DFT results

F⁻ attack on a Si(OH)3-GeH3 cluster representing SiGe with Si–Ge bond rupture in aqueous medium (3 additional explicit water molecules, 1 M etchant, associative mechanism) was studied in ωB97M-V/SMD//B3LYP-D4 (remark: this method missed its lab check), where its ΔGPC relative to isolated reactants (T = 25 °C) equals -68.0 kJ/mol.
Within ωB97M-V/SMD//B3LYP-D4, F⁻ attack on a SiH3-GeH3 cluster representing SiGe with Si–Ge bond rupture in aqueous medium (3 additional explicit water molecules, 1 M etchant, associative mechanism) (remark: this method missed its lab check) is found to have a ΔGPC relative to isolated reactants (T = 25 °C) of -27.5 kJ/mol.
water-induced Ge–N bond breaking at an oxidized germanium nitride surface under aqueous conditions (cluster model: Ge(OH)3-NHGe(OH)3) (microsolvated by 3 additional waters, in pure water, associative channel) was studied in LC-ωPBE-D3(BJ)/SMD//B3LYP-D4 (remark: this method missed its lab check), where its ΔGPC relative to isolated reactants (T = 25 °C) equals -1.6 kJ/mol.
Si–Si bond rupture in aqueous medium with F⁻ as the etching species (silicon represented by the cluster Si(OH)3–SiH3) (2 additional explicit water molecules, 1 M etchant, associative mechanism) was studied in DLPNO-CCSD(T)/CBS//B3LYP-D4 plus ωB97M-V/SMD solvation (remark: this method missed its lab check), where its ΔGPC relative to isolated reactants (T = 25 °C) equals -93.0 kJ/mol.
the aqueous cleavage of the Si-O bond of Si(OH)2-O in the ring Si(OH)2O(SiH2O)4 (a cluster model of SiO2) by HF2⁻ (3 additional explicit water molecules, 1 M etchant, associative mechanism) was studied in ωB97M-V/C-PCM//B3LYP-D4 (remark: this method missed its lab check), where its ΔGPC relative to isolated reactants (T = 25 °C) equals 13.3 kJ/mol.
Within r²SCAN-D4/SMD//B3LYP-D4, the rupture of the Si–N linkage of Si(NH2)(OH)2–N(SiH3)2 (a molecular model of silicon nitride) by HF and H3O⁺ acting together in water (3 additional explicit water molecules, 1 M preassociated etchant, associative pathway) (remark: this method missed its lab check) is found to have a ΔGPC relative to isolated reactants (T = 25 °C) of -81.1 kJ/mol.
Within ωB97M-V/C-PCM//B3LYP-D4, the rupture of the Si–N linkage of SiF3–NH2 (a molecular model of silicon nitride) by HF and H3O⁺ acting together in water (3 additional explicit water molecules, 1 M preassociated etchant, associative pathway) (remark: this method missed its lab check) is found to have a ΔGPC relative to isolated reactants (T = 25 °C) of -107.9 kJ/mol.
the aqueous Si(OH)3-OSi(OH)3 + HF reaction (Si–O cleavage, SiO2 cluster model) (3 additional explicit water molecules, 1 M etchant, associative mechanism) was studied in r²SCAN-D4/SMD//B3LYP-D4 (remark: this method missed its lab check), where its ΔGPC relative to isolated reactants (T = 25 °C) equals -6.9 kJ/mol.
the aqueous cleavage of the Si-N bond of SiH(NH2)2-NHSiH3 (a cluster model of hydrogen-rich nitride or polysilazane) by F⁻ (3 additional explicit water molecules, 1 M etchant, associative mechanism) was studied in r²SCAN-D4/SMD//B3LYP-D4 (remark: this method missed its lab check), where its ΔGPC relative to isolated reactants (T = 25 °C) equals -8.4 kJ/mol.
the aqueous reaction Si(OH)3-N(SiH3)2 + H2F3⁻ (Si–N scission, SiN_x cluster model) (3 additional explicit water molecules, 1 M etchant, associative mechanism) was studied in ωB97M-V/C-PCM//B3LYP-D4 (remark: this method missed its lab check), where its ΔGPC relative to isolated reactants (T = 25 °C) equals -18.2 kJ/mol.
the breaking of the Al-O bond in [Al(OH)3-OSi(OH)3]⁻ (a model cluster for aluminum silicate) by H3PO4 in aqueous solution (3 additional explicit H₂O, etchant at 1 mol L⁻¹, path starting with binding of the new group at the metal center) was studied in PBE0-D3(BJ)/SMD//B3LYP-D4 (remark: this method missed its lab check; includes the metal's uptake of water; the metal may hold too few waters; forms with a further bridge, which can be much lower, were left out), where its ΔGPC relative to isolated reactants (T = 25 °C) equals -30.7 kJ/mol.
aq. H2O2 oxidation of In(OH)2(H2O)-AsH2 (In-As bond, InAs cluster model) (reactants plus 3 explicit H2O, etchant conc. 1 M, multistep oxidative route) was studied in PBE0-D3(BJ)/SMD//B3LYP-D4 (remark: this method missed its lab check; includes the metal's uptake of water; the metal may hold too few waters), where its ΔGPC relative to isolated reactants (T = 25 °C) equals -266.5 kJ/mol.
Within PBE0-D3(BJ)/SMD//B3LYP-D4, F⁻ attack on a Si(OH)F2-OSi(OH)3 cluster representing SiO2 with Si–O bond rupture in aqueous medium (3 additional explicit water molecules, 1 M etchant, associative mechanism) (remark: this method missed its lab check) is found to have a ΔGPC relative to isolated reactants (T = 25 °C) of -16.4 kJ/mol.
the aqueous Si(OH)2F-OSi(OH)3 + HF reaction (Si–O cleavage, SiO2 cluster model) (3 additional explicit water molecules, 1 M etchant, associative mechanism) was studied in ωB97M-V/C-PCM//B3LYP-D4 (remark: this method missed its lab check), where its ΔGPC relative to isolated reactants (T = 25 °C) equals 16.8 kJ/mol.
Within LC-ωPBE-D3(BJ)/SMD//B3LYP-D4, the Si-C bond-breaking step in wet etching of SiCN (modeled by the Si(NH2)3-CH2SiH3 cluster) by liquid water (microsolvated by 3 additional waters, in pure water, associative channel) (remark: this method missed its lab check) is found to have a ΔGPC relative to isolated reactants (T = 25 °C) of -101.5 kJ/mol.
F⁻-induced Si–N scission of Si(NHSiH3)(OSiH3)(OH)-NHSiH3 (SiON cluster model) in water (3 additional explicit water molecules, 1 M etchant, associative mechanism) was studied in ωB97M-V/C-PCM//B3LYP-D4 (remark: this method missed its lab check), where its ΔGPC relative to isolated reactants (T = 25 °C) equals -4.7 kJ/mol.
Within LC-ωPBE-D3(BJ)/SMD//B3LYP-D4, aqueous hydrolysis of the silicon–nitrogen bond by H2O in silicon nitride modeled as the Si(OH)3-NH2 cluster (microsolvated by 6 additional waters, in pure water, associative channel) (remark: this method missed its lab check) is found to have a ΔGPC relative to isolated reactants (T = 25 °C) of -37.0 kJ/mol.
Within LC-ωPBE-D3(BJ)/SMD//B3LYP-D4, the combined attack of HF and H3O⁺ on a SiF3-OSi(OH)2F cluster representing SiO2 with Si–O bond rupture in aqueous medium (3 additional explicit water molecules, 1 M preassociated etchant, associative pathway) (remark: this method missed its lab check) is found to have a ΔGPC relative to isolated reactants (T = 25 °C) of 36.4 kJ/mol.
Within LC-ωPBE-D3(BJ)/SMD//B3LYP-D4, the Sn(OH)3-NHSn(OH)3 + HF2⁻ reaction in water (Sn–N cleavage, cluster model of an oxidized Sn nitride surface) (3 additional explicit H₂O, etchant at 1 mol L⁻¹, path starting with binding of the new group at the metal center) (remark: this method missed its lab check; includes the metal's uptake of water; the metal may hold too few waters; forms with a further bridge, which can be much lower, were left out) is found to have a ΔGPC relative to isolated reactants (T = 25 °C) of -125.6 kJ/mol.
Within ωB97M-V/C-PCM//B3LYP-D4, the aqueous cleavage of the Si-Si bond of Si(SiH3)(CH3)(OH)-SiH3 (a cluster model of silicon with carbon) by HF2⁻ (3 additional explicit water molecules, 1 M etchant, associative mechanism) (remark: this method missed its lab check) is found to have a ΔGPC relative to isolated reactants (T = 25 °C) of -91.6 kJ/mol.
the reaction of the OH⁻ anion with Ge(SiH3)(OH)2–SiH3 (model compound for SiGe) that cleaves the Ge–Si linkage in water (3 additional explicit water molecules, 1 M etchant, associative mechanism) was studied in r²SCAN-D4/SMD//B3LYP-D4 (remark: this method missed its lab check), where its ΔGPC relative to isolated reactants (T = 25 °C) equals -24.3 kJ/mol.
the breaking of the In-O bond in [In(OH)3-OSi(OH)3]⁻ (a model cluster for indium silicate) by HCl in aqueous solution (pathway with the new ligand coordinating to the metal first, 3 additional explicit waters, preformed etchant complex at 1 mol/L) was studied in ωB97M-V/C-PCM//B3LYP-D4 (remark: this method missed its lab check; includes the metal's uptake of water; the metal may hold too few waters; forms with a further bridge, which can be much lower, were left out), where its ΔGPC relative to isolated reactants (T = 25 °C) equals -78.2 kJ/mol.
Al–O cleavage of [Al(OH)3-OSi(OH)3]⁻(aq) by HF2⁻(aq) (Al silicate cluster model) (3 additional explicit H₂O, etchant at 1 mol L⁻¹, path starting with binding of the new group at the metal center) was studied in ωB97M-V/SMD//B3LYP-D4 (remark: this method missed its lab check; continuum solvation is poor at so high a charge; includes the metal's uptake of water; the metal may hold too few waters; forms with a further bridge, which can be much lower, were left out), where its ΔGPC relative to isolated reactants (T = 25 °C) equals -1.8 kJ/mol.
Within LC-ωPBE-D3(BJ)/SMD//B3LYP-D4, the aqueous cleavage of the Si-O bond of Si(OH)3-OH by HF with acetic acid (3 additional explicit water molecules, 1 M preassociated etchant, associative pathway) (remark: this method missed its lab check) is found to have a ΔGPC relative to isolated reactants (T = 25 °C) of -0.8 kJ/mol.